Calculated properties

Calculations on zinc-blende manganese(II) sulfide with HSE06 yield a computed least direct gap of 3.39 eV.
With HSE06, we obtain for B2CN2 [Pmn2_1] a computed least direct gap of 5.18 eV, a density of 3.54 g/cm³ and an energy above competing phases of 130 meV/atom.
With HSE06, we obtain for LiZnInN2 [I2_12_12_1] a computed least direct gap of 1.06 eV, a computed band gap with spin-orbit coupling of 1.06 eV, a density of 5.96 g/cm³ and an energy above competing phases of 90 meV/atom.
Calculations on Rb2Sn5As6 [I-43m] with HSE06 yield a computed least direct gap of 0.71 eV.